First-principles data

r²SCAN run on ScAc₈Y₇O₂₄ (space group P1̄, triclinic) finished: electronic part of the relative permittivity (ε_el) = 4.18, lowest optical phonon frequency ω_opt(Γ) = 56 cm⁻¹, max. Gamma-point phonon frequency (incl. LO/TO splitting) = 620 cm⁻¹, mean polar phonon frequency = 107 cm⁻¹
r²SCAN run on AlIn₂Cu₃O₆ (space group C2/m, monoclinic) finished: electronic part of the relative permittivity (ε_el) = 5.06, lowest optical phonon frequency ω_opt(Γ) = 59 cm⁻¹, max. Gamma-point phonon frequency (incl. LO/TO splitting) = 747 cm⁻¹, mean polar phonon frequency = 375 cm⁻¹